According to DFT (PBEsol), K2AsBr5 (No. 5) has a volume of 40 Å3/atom.

According to Tersoff (force field), wurtzite zinc monoxide (No. 186) (+3% shear strain between [1-100] and [11-20]) has a strain energy per atom of 1.525 meV per atom and a shear stress component of 1.322 GPa.